Calculated properties

amorphous In-Ga-Zn-O (In:Ga:Zn = 3:2:1), O atom (bonded to 2 In and 1 Ga; to 2 In and 2 Ga without the defect; 3.05 Å from the defect) at an O vacancy (charge 0; the missing O was bonded to 1 In, 2 Ga and 1 Zn; nearest metals Ga at 1.8 Å, In at 1.8 Å, Zn at 2.5 Å, Ga at 2.5 Å and Ga at 3.5 Å) by r2SCAN meta-GGA (remark: not checked against measurements; a learned potential made the glass; with the core hole its sign may differ) => ΔE_B(O 1s, initial state) with respect to the pristine-film O average -0.13 eV, change in the atom's initial-state O 1s binding energy on introducing the defect 0.07 eV
amorphous In-Ga-Zn-O (In:Ga:Zn = 2:3:1), O atom (bonded to 1 In, 2 Ga and 1 Zn; 2.61 Å from the defect) at an O vacancy holding one H (charge +1; as H on metal; the missing O was bonded to 2 In, 1 Ga and 1 Zn; nearest metals Ga at 2.1 Å, In at 2.2 Å, Zn at 2.3 Å, In at 2.9 Å and Ga at 3.5 Å) by r2SCAN meta-GGA (remark: not checked against measurements; a learned potential made the glass; without the cell's charged background, about 0.2 eV higher per unit of positive charge; with the core hole its sign may differ) => ΔE_B(O 1s, initial state) with respect to the pristine-film O average -0.43 eV, change in the atom's initial-state O 1s binding energy on introducing the defect 0.19 eV
amorphous In-Ga-Zn-O (In:Ga:Zn = 3:1:1), O atom (bonded to 4 In; 3.20 Å from the defect) at an O vacancy holding one H (charge +1; as H on metal; the missing O was bonded to 2 In and 1 Ga; nearest metals Ga at 1.8 Å, In at 2.1 Å, In at 2.6 Å, In at 3.2 Å and In at 3.7 Å) by r2SCAN meta-GGA (remark: not checked against measurements; a learned potential made the glass; without the cell's charged background, about 0.2 eV higher per unit of positive charge; with the core hole its sign may differ) => ΔE_B(O 1s, initial state) with respect to the pristine-film O average 0.93 eV, change in the atom's initial-state O 1s binding energy on introducing the defect 0.23 eV
amorphous InGaZnO4, O atom (neighbours Ga at 1.85 Å (which has 4 O), Ga at 1.98 Å (5 O), In at 2.25 Å (5 O); 2.39 Å from the defect) at an O vacancy (charge +2; the missing O was bonded to 2 Ga and 1 Zn; nearest metals Zn at 2.1 Å, Ga at 2.4 Å, Zn at 2.9 Å, Ga at 2.9 Å and In at 3.1 Å) by r2SCAN meta-GGA (remark: not checked against measurements; a learned potential made the glass; without the cell's charged background, about 0.2 eV higher per unit of positive charge; with the core hole its sign may differ) => ΔE_B(O 1s, initial state) with respect to the pristine-film O average 0.20 eV, change in the atom's initial-state O 1s binding energy on introducing the defect 0.49 eV
amorphous In-Ga-Zn-O (In:Ga:Zn = 4:1:1), O atom (bonded to 3 In and 1 Ga; 3.97 Å from the defect) at an O vacancy (charge +2; the missing O was bonded to 4 In; nearest metals In at 2.0 Å, In at 2.3 Å, In at 2.5 Å, In at 2.6 Å and In at 3.1 Å) by r2SCAN meta-GGA (remark: not checked against measurements; a learned potential made the glass; includes a lasting rearrangement of the glass; without the cell's charged background, about 0.2 eV higher per unit of positive charge; with the core hole its sign may differ) => ΔE_B(O 1s, initial state) with respect to the pristine-film O average 0.49 eV, change in the atom's initial-state O 1s binding energy on introducing the defect 0.48 eV
amorphous gallium zinc oxide with an atomic Ga:Zn ratio of 1:1, O atom (bonded to 2 Ga and 1 Zn; to 1 Ga and 2 Zn without the defect; 2.34 Å from the defect) at an O vacancy (charge +2; the missing O was bonded to 2 Ga and 1 Zn; nearest metals Ga at 1.9 Å, Zn at 2.0 Å, Ga at 2.7 Å, Ga at 3.3 Å and Zn at 3.4 Å) by r2SCAN meta-GGA (remark: not checked against measurements; a learned potential made the glass; without the cell's charged background, about 0.2 eV higher per unit of positive charge; with the core hole its sign may differ) => ΔE_B(O 1s, initial state) with respect to the pristine-film O average 0.31 eV, change in the atom's initial-state O 1s binding energy on introducing the defect 0.71 eV
amorphous In-Ga-Zn-O (In:Ga:Zn = 1:4:1), O atom (bonded to 2 In, 1 Ga and 1 Zn; to 1 In, 1 Ga and 1 Zn without the defect; 3.78 Å from the defect) at an O vacancy holding one H (charge -1; as H on metal; the missing O was bonded to 1 In and 2 Ga; nearest metals In at 1.7 Å, Ga at 1.9 Å, Ga at 1.9 Å, Ga at 3.2 Å and Ga at 3.6 Å) by r2SCAN meta-GGA (remark: not checked against measurements; a learned potential made the glass; metals trap two of the electrons, and in HSE06 such forms are almost never as stable as charge +1; without the cell's charged background, about 0.2 eV higher per unit of positive charge; with the core hole its sign may differ) => ΔE_B(O 1s, initial state) with respect to the pristine-film O average -0.24 eV, change in the atom's initial-state O 1s binding energy on introducing the defect 0.21 eV
amorphous Ga-Zn oxide (Ga:Zn = 1:2), O atom (bonded to 1 Ga and 3 Zn; 2.65 Å from the defect) at an O vacancy holding one H (charge -1; as H on metal; the missing O was bonded to 1 Ga and 2 Zn; nearest metals Zn at 1.3 Å, Zn at 2.0 Å, Ga at 2.7 Å, Ga at 3.2 Å and Ga at 3.4 Å) by r2SCAN meta-GGA (remark: not checked against measurements; a learned potential made the glass; metals trap two of the electrons, and in HSE06 such forms are almost never as stable as charge +1; without the cell's charged background, about 0.2 eV higher per unit of positive charge; with the core hole its sign may differ) => ΔE_B(O 1s, initial state) with respect to the pristine-film O average -0.63 eV, change in the atom's initial-state O 1s binding energy on introducing the defect -0.31 eV
amorphous indium zinc oxide with an atomic In:Zn ratio of 1:3, O atom (bonded to 4 Zn; 3.88 Å from the defect) at an O vacancy holding one H (charge -1; as H on metal; the missing O was bonded to 3 In and 1 Zn; nearest metals In at 1.6 Å, In at 2.0 Å, Zn at 2.3 Å, In at 2.7 Å and In at 3.6 Å) by r2SCAN meta-GGA (remark: not checked against measurements; a learned potential made the glass; it may ionize in a larger cell; metals trap two of the electrons, and in HSE06 such forms are almost never as stable as charge +1; without the cell's charged background, about 0.2 eV higher per unit of positive charge; with the core hole its sign may differ) => ΔE_B(O 1s, initial state) with respect to the pristine-film O average -0.23 eV, change in the atom's initial-state O 1s binding energy on introducing the defect -0.05 eV
amorphous gallium zinc oxide with an atomic Ga:Zn ratio of 5:1, O atom (bonded to 2 Ga and 1 Zn; 3.05 Å from the defect) at interstitial H (charge -1; as H on metal; nearest metals Ga at 1.5 Å, Ga at 2.4 Å, Ga at 2.6 Å, Ga at 3.0 Å and Ga at 3.1 Å) by r2SCAN meta-GGA (remark: not checked against measurements; a learned potential made the glass; usually not the lowest form at this charge; without the cell's charged background, about 0.2 eV higher per unit of positive charge; with the core hole its sign may differ) => ΔE_B(O 1s, initial state) with respect to the pristine-film O average -0.01 eV, change in the atom's initial-state O 1s binding energy on introducing the defect -0.16 eV
amorphous In-Ga oxide (In:Ga = 1:2), O atom (bonded to 2 In and 1 Ga; 2.34 Å from the defect) at an O vacancy (charge +2; the missing O was bonded to 2 In and 1 Ga; nearest metals In at 2.1 Å, Ga at 2.2 Å, In at 2.5 Å, In at 2.9 Å and In at 3.1 Å) by r2SCAN meta-GGA (remark: not checked against measurements; a learned potential made the glass; includes a lasting rearrangement of the glass; without the cell's charged background, about 0.2 eV higher per unit of positive charge; with the core hole its sign may differ) => ΔE_B(O 1s, initial state) with respect to the pristine-film O average -0.38 eV, change in the atom's initial-state O 1s binding energy on introducing the defect 0.52 eV
amorphous indium zinc oxide with an atomic In:Zn ratio of 1:5, O atom (bonded to 4 Zn; 3.02 Å from the defect) at an O vacancy (charge 0; the missing O was bonded to 1 In and 3 Zn; nearest metals Zn at 1.7 Å, Zn at 1.9 Å, Zn at 2.0 Å, In at 2.6 Å and Zn at 3.1 Å) by r2SCAN meta-GGA (remark: not checked against measurements; a learned potential made the glass; it may ionize in a larger cell; with the core hole its sign may differ) => ΔE_B(O 1s, initial state) with respect to the pristine-film O average -0.10 eV, change in the atom's initial-state O 1s binding energy on introducing the defect -0.07 eV
amorphous indium zinc oxide with an atomic In:Zn ratio of 1:1, O atom (bonded to 2 In and 2 Zn; 3.71 Å from the defect) at interstitial H (charge +1; as a hydroxyl; nearest metals In at 2.4 Å, Zn at 2.4 Å, In at 2.7 Å, Zn at 2.7 Å and In at 2.7 Å) by r2SCAN meta-GGA (remark: not checked against measurements; a learned potential made the glass; without the cell's charged background, about 0.2 eV higher per unit of positive charge; with the core hole its sign may differ) => ΔE_B(O 1s, initial state) with respect to the pristine-film O average 0.60 eV, change in the atom's initial-state O 1s binding energy on introducing the defect 0.18 eV
amorphous In-Ga-Zn oxide (In:Ga:Zn = 1:1:4), O atom (bonded to 3 In and 1 Ga; to 2 In and 1 Ga without the defect; 2.43 Å from the defect) at an O vacancy (charge +2; the missing O was bonded to 1 Ga and 3 Zn; nearest metals Ga at 1.8 Å, Zn at 2.0 Å, Zn at 2.3 Å, Zn at 2.5 Å and Ga at 2.9 Å) by r2SCAN meta-GGA (remark: not checked against measurements; a learned potential made the glass; without the cell's charged background, about 0.2 eV higher per unit of positive charge; with the core hole its sign may differ) => ΔE_B(O 1s, initial state) with respect to the pristine-film O average 0.22 eV, change in the atom's initial-state O 1s binding energy on introducing the defect 0.63 eV
amorphous In-Ga-Zn oxide (In:Ga:Zn = 5:1:6), O atom (bonded to 1 In, 1 Ga and 2 Zn; 3.04 Å from the defect) at an O vacancy holding one H (charge +1; as H on metal; the missing O was bonded to 4 Zn; nearest metals Zn at 1.9 Å, Zn at 1.9 Å, Zn at 1.9 Å, Zn at 2.2 Å and Ga at 3.4 Å) by r2SCAN meta-GGA (remark: not checked against measurements; a learned potential made the glass; without the cell's charged background, about 0.2 eV higher per unit of positive charge; with the core hole its sign may differ) => ΔE_B(O 1s, initial state) with respect to the pristine-film O average 0.31 eV, change in the atom's initial-state O 1s binding energy on introducing the defect -0.14 eV
amorphous In-Ga-Zn-O (In:Ga:Zn = 2:1:1), O atom (bonded to 1 Ga and 2 Zn; 3.41 Å from the defect) at interstitial H (charge +1; as a hydroxyl; nearest metals Zn at 2.6 Å, In at 2.7 Å, In at 3.0 Å, In at 3.0 Å and In at 3.0 Å) by r2SCAN meta-GGA (remark: not checked against measurements; a learned potential made the glass; includes a lasting rearrangement of the glass; without the cell's charged background, about 0.2 eV higher per unit of positive charge; with the core hole its sign may differ) => ΔE_B(O 1s, initial state) with respect to the pristine-film O average 0.20 eV, change in the atom's initial-state O 1s binding energy on introducing the defect 0.02 eV